First-principles data

| Formula | Space group | System | Functional | γ_surf [J/m2] |
|---|---|---|---|---|
| Ga₄Ir₂Sc(0001) surface | R-3m | thickness t = 20.7 Å | r2SCAN+D3(BJ)+SOC | 1.79 |